First-principles data

At the r2SCAN+rVV10 level, tetragonal hafnium ruthenium telluride (Hf2RuTe2) in I4/mmm, tetragonal shows a ΔHf of -0.61 eV atom⁻¹.
According to r2SCAN+rVV10, KNaSr3Ir8Si8 in I4mm has a ΔHf of -0.77 eV atom⁻¹.
At the r2SCAN level, monoclinic cerium iron germanide (CeFeGe2) in P21/m, monoclinic shows a ΔHf of -0.52 eV atom⁻¹.
At the PBEsol level, Cr2AlC MAX phase in P63/mmc shows a ΔHf of -0.23 eV atom⁻¹.
According to r2SCAN, orthorhombic nickel germanide (Ni5Ge) in Cmme, orthorhombic has a ΔHf of -0.12 eV atom⁻¹.
At the HSE06 level, argyrodite Cu8SiS6 shows a ΔHf of -0.41 eV atom⁻¹.
According to HSE06, monoclinic MgGeV2O8 in C2/m, monoclinic has a ΔHf of -2.31 eV atom⁻¹.
According to r2SCAN, monoclinic rubidium bismuth vanadium oxide (Rb3Bi2V3O12) in C2/c, monoclinic has a ΔHf of -2.27 eV atom⁻¹.
At the r2SCAN level, trigonal Sc4Sb2N3 in P-3m1, trigonal shows a ΔHf of -1.60 eV atom⁻¹.
At the r2SCAN level, orthorhombic titanium aluminum germanide (TiAl2Ge) in Pmma, orthorhombic shows a ΔHf of -0.27 eV atom⁻¹.
At the r2SCAN level, wurtzite-kesterite Ag2ZnSiS4 shows a ΔHf of -0.62 eV atom⁻¹.
According to r2SCAN+rVV10, orthorhombic lutetium sulfide (Lu2S3) in Fddd, orthorhombic has a ΔHf of -2.33 eV atom⁻¹.
According to HSE06+D3, rhombohedral calcium bismuth sulfide (Ca4Bi2S7) in R-3m, rhombohedral has a ΔHf of -1.67 eV atom⁻¹.
According to r2SCAN+rVV10, NaPb12MoS14 in R-3 has a ΔHf of -0.69 eV atom⁻¹.
According to r2SCAN, orthorhombic vanadium manganese beryllium silicide (V5MnBeSi) in Pmm2, orthorhombic has a ΔHf of -0.25 eV atom⁻¹.
According to r2SCAN+rVV10, monoclinic lithium copper scandium selenide (LiCuSc2Se4) in Pm, monoclinic has a ΔHf of -1.53 eV atom⁻¹.